Calculated properties

| crystal | system | theory | remark | activation energy along the proposed path, from separately adsorbed reactants [eV] |
|---|---|---|---|---|
| reaction Me-amd* + HI* → HMe-amd* + I* on Cu(111) | HMe-amd: N,N'-dimethylacetamidine, Me-amd: N,N'-dimethylacetamidinate | optB88-vdW//rev-vdW-DF2 | the same calculation in rev-vdW-DF2 missed its lab check; no saddle, as the path falls straight to the products; the top lies below the separated reactants or products | -0.02 |
| elementary step HI* + O* → OH* + I* on NiAl(100) with Al termination | - | rev-vdW-DF2 | this method missed its lab check; probably too high; no saddle, as the path falls straight to the products; the top lies below the separated reactants or products | -0.18 |